We ran PBE0 on Se6 Sn1 Zr2 (P$\bar{3}$m1, No. 164) and found that its calculated energy band gap is 1.61 eV.
We ran optB88-vdW on Sb2 Si1 Zn1 (I$\bar{4}$2d, No. 122) and found that its calculated energy band gap is 0.21 eV.
We ran TASK on TiSi3O8 (Pmmm) and found that its calculated energy band gap is 1.89 eV.
When Al4 As3 Sb1 (R3m, No. 160) is calculated with GGA-PBEsol, the calculated energy band gap is 0.58 eV.
We ran HSE06 hybrid DFT on As1 Ga3 In1 Sb3 (Pmm2, No. 25) (uniaxial [100] strain of -0.75%) and found that its calculated energy band gap is 0.20 eV.
We ran HSE06+D3(BJ) on O4 V1 (C2/c, No. 15) and found that its calculated energy band gap is 2.33 eV.
We ran DFT-LDA on Co2 Si2 V1 (I4/mmm, No. 139) and found that its calculated energy band gap is 0.00 eV.
When Ni4 O8 Sr1 (R$\bar{3}$m, No. 166) is calculated with GGA-PBEsol, the calculated energy band gap is 0.00 eV.